Calculated properties

Compound & Case & Theory & Average interatomic distance in the bonds that stretch [Å] \\
\hline
α-cristobalite SiO2(101) with 4.9 F per nm² & band of the Si-F stretch of F bonded to Si (mixed with the motion of the slab's own bonds; 8 modes per cell), 1.6 nm² cell & DFT-PBEsol & 1.580 \\
otherwise H-covered Si(110) & band of the Ge-H stretch of GeH bonded to three Si (one mode per cell) at the reacting site before the step Cl* + H* → HCl(g) (at two bonded surface atoms (Si-Cl and Ge-H)), 1.3 nm² cell & DFT-PBEsol & 1.547 \\